Q: What does r2SCAN meta-GGA give for AuCu2Sc3 (space group P4/mmm, No. 123)?
A: The Au-site Vzz is -10.4 ×10²¹ V/m², the asymmetry parameter η of the Au EFG tensor is 0.00, the Au quadrupolar coupling constant CQ (absolute value) is 138 MHz and the maximum gold nuclear quadrupole resonance (NQR) frequency is 69.1 MHz.

Task: estimate the r2SCAN+rVV10 result for AuS2Sb2 (space group P2_1/m, No. 11).
Answer: Au-site Vzz 29.6 ×10²¹ V/m², asymmetry parameter η of the Au EFG tensor 0.10, Au quadrupolar coupling constant CQ (absolute value) 392 MHz and maximum gold nuclear quadrupole resonance (NQR) frequency 196 MHz

Q: What does r2SCAN meta-GGA give for Ba2PtRhSr6 (space group Fm-3m, No. 225)?
A: The Pt-site Vzz is 0.00 ×10²¹ V/m².

Q: What does r2SCAN meta-GGA give for Zr2Ir (space group I4/mcm)?
A: The Ir-site Vzz is -15.5 ×10²¹ V/m² and the asymmetry parameter η of the Ir EFG tensor is 0.00.

Q: What does r2SCAN meta-GGA give for Hf2Ru3Ir3 (space group Pmmm)?
A: The Hf-site Vzz is 2.46 ×10²¹ V/m², the asymmetry parameter η of the Hf EFG tensor is 0.74, the Hf quadrupolar coupling constant CQ (absolute value) is 200 MHz and the maximum hafnium nuclear quadrupole resonance (NQR) frequency is 40.4 MHz.

Task: estimate the r2SCAN meta-GGA result for BaIrP2Ru (space group I-4m2, No. 119).
Answer: Ru-site Vzz 2.02 ×10²¹ V/m²

Q: What does r2SCAN meta-GGA give for MoFeIr6 (space group P4/mmm)?
A: The Mo-site Vzz is 0.40 ×10²¹ V/m², the asymmetry parameter η of the Mo EFG tensor is 0.16, the Mo quadrupolar coupling constant CQ (absolute value) is 0.215 MHz, the maximum molybdenum nuclear quadrupole resonance (NQR) frequency is 0.064 MHz and the asymmetry parameter η of the Fe EFG tensor is 0.01.

Task: estimate the r2SCAN meta-GGA result for ScIrGa3 (space group Pm-3m).
Answer: Ir-site Vzz 6.05 ×10²¹ V/m² and asymmetry parameter η of the Ir EFG tensor 0.00